Calculated properties

Rh2GeSb (P21/m, No. 11) / r2SCAN / bare plasma frequency ωpl: 3.66 eV / Fermi velocity vF (rms): 7.14 ×10⁵ m/s / ρλ: 27.1 ×10⁻¹⁶ Ω m² / minimum unscreened plasma frequency: 2.51 eV / maximum Drude plasma frequency: 4.93 eV / resistivity scaling figure of merit ρλ for the best axis: 15.2 ×10⁻¹⁶ Ω m²
RbYHgS3 (Cmcm, No. 63) / r2SCAN+rVV10 / first-neighbor distance r(Hg–S): 2.46 Å / first-neighbor distance r(Y–S): 2.78 Å / first-neighbor distance r(Rb–S): 3.31 Å
ZrPtZn (Cmcm, No. 63) / r2SCAN / B0: 162 GPa
Tl6PbBr8 (R-3) / r2SCAN shifted to the HSE06 gap + spin-orbit coupling / refractive index in the long-wavelength limit: 2.27 / ε∞: 5.15 / refractive index n (λ = 589 nm): 2.43 / birefringence in the long-wavelength limit: 0.007 / birefringence at 589 nm: 0.016 / V-number: 9.6
Rb2KNa3Br6 (C2/m, No. 12) / r2SCAN+rVV10 / energy separation between the two highest valence bands: 0.00 eV
CaSbF5 (C2/c) / r2SCAN shifted to the HSE06 gap / absorption threshold for vertical transitions at α = 1 μm⁻¹: 4.04 eV / calculated absorption onset relative to the band gap: 0.00 eV / absorption threshold for vertical transitions at α = 10 μm⁻¹: 4.19 eV / absorption coefficient at 589 nm from direct transitions: 0.00 per μm / ideal PCE at 0.5 μm absorber thickness (direct transitions only): 0.0 %
Ba2Zn3Ga4Al (P-4m2, No. 115) / r2SCAN / elastic constant C11: 103 GPa / elastic constant C12: 17.4 GPa / elastic constant C13: 40.9 GPa / elastic constant C33: 82.7 GPa / elastic constant C44: 48.4 GPa / elastic constant C66: 32.5 GPa
Al (R-3m) / r2SCAN / ε2 at 3 eV excluding the intraband (Drude) term: 5.1 / ε2 at 5 eV excluding the intraband (Drude) term: 1.2
Ca2Zn3Al5 (Ibam) / r2SCAN / Zn 3d orbital occupancy per atom: 9.9 / occupied Zn 3d band center relative to the Fermi level: -7.60 eV / Al 3p orbital occupancy per atom: 2.9 / occupied Al 3p band center relative to the Fermi level: -2.84 eV
Zr2NiPdCu2Ga2 (P-4m2, No. 115) / r2SCAN / E_f: -0.50 eV atom⁻¹
Tl4Mg3Cl10 (I4/mmm, No. 139) / r2SCAN+rVV10 / E_f: -1.76 eV atom⁻¹
ZrFe4B2 (P42/mnm, No. 136) / r2SCAN / magnetization: 1.29 T / spin polarization at EF: 11 %
Zr5ZnSb3 (P63/mcm, No. 193) / r2SCAN / density of states at the Fermi level: 0.42 per eV per atom
K2CrF8 (C2/m) / r2SCAN / energy above hull (E_hull): 32 meV atom⁻¹ / cohesive energy Ec: 3.60 eV atom⁻¹ / calculated density: 2.50 g cm⁻³
Sc2BiSe (R3m) / r2SCAN / spectral reflectance R(λ) at 450 nm: 41 % / spectral reflectance R(λ) at 550 nm: 44 % / spectral reflectance R(λ) at 633 nm: 47 % / spectral reflectance R(λ) at 650 nm: 46 %
Ba2Au2SnP (P-6m2, No. 187) / r2SCAN / ε2 at 3 eV excluding the intraband (Drude) term: 8.5 / ε2 at 5 eV excluding the intraband (Drude) term: 6.5
Cu2Au3In (Cmmm, No. 65) / r2SCAN / 3d-projected local density of states at the Fermi level per eV per copper atom: 0.11 / 5d-projected local density of states at the Fermi level per eV per gold atom: 0.086 / 5s-projected local density of states at the Fermi level per eV per indium atom: 0.14 / 5p-projected local density of states at the Fermi level per eV per indium atom: 0.38
Li2ZnF4 (C2/m, No. 12) / r2SCAN / effective mass of electrons: 0.67 m_e
Ba3P4 (Fdd2, No. 43) / GW (G0W0 from r2SCAN) / calculated minimum direct band gap: 1.29 eV / Z factor at the valence band edge: 0.75 / Z(CBM): 0.76 / calculated band gap in the presence of spin-orbit coupling: 1.29 eV / calculated lowest direct bandgap including spin-orbit interaction: 1.29 eV
Rb3Ag2NiCl9 (P-3m1) / r2SCAN+U+rVV10 / Rb 4p orbital occupancy per atom: 6.0 / occupied Rb 4p band center relative to the Fermi level: -9.38 eV / Ag 4d orbital occupancy per atom: 9.5 / occupied Ag 4d band center relative to the Fermi level: -3.54 eV / Ni 3d orbital occupancy per atom: 8.3 / occupied Ni 3d band center relative to the Fermi level: -3.78 eV
SmIr2P2 (P4/nmm, No. 129) / r2SCAN / electronic density of states N(EF) with SO coupling: 0.34 per eV per atom
Nb3Al2N (P4132, No. 213) / r2SCAN / spectral reflectance R(λ) at 450 nm: 48 % / spectral reflectance R(λ) at 550 nm: 51 % / spectral reflectance R(λ) at 633 nm: 57 % / spectral reflectance R(λ) at 650 nm: 57 %
CrCmOTe2 (C2/m, No. 12) / r2SCAN / formation energy with SOC: -1.658 eV atom⁻¹ / electronic density of states N(EF) with SO coupling: 0.16 per eV per atom
YNi2Sn2 (P4/nmm, No. 129), 119Sn Mössbauer spectrum / r2SCAN / mean isomer shift δ with respect to CaSnO3 or SnO2: 1.61 mm/s